First-principles data

MnPdNi2 [No. 123] | DFT-HSE06 (remark: doubtful: it relaxed to a cell whose proportions differ from the given one's by over 8%) | formation energy per atom: -0.38 eV per atom
Ta2TiVC4 [Pmm2] | DFT-PBEsol | formation energy per atom: -0.18 eV per atom
TiNbSe4 [P-3m1] | optB86b-vdW | formation energy per atom: -1.01 eV per atom
Sr2Mg2PdPtSi4 [No. 21] | WC | formation energy per atom: -0.63 eV per atom
InB3N4 [No. 115] | DFT-r2SCAN | formation energy per atom: -0.55 eV per atom
Ba2SrCl6 [No. 189] | DFT-r2SCAN | formation energy per atom: -2.92 eV per atom
ZnCd2Al3Bi3Se3 [No. 8] | r2SCAN+D3(BJ)-ATM | formation energy per atom: -0.38 eV per atom
Pb5S4Se [R-3m] | N12 | formation energy per atom: -0.44 eV per atom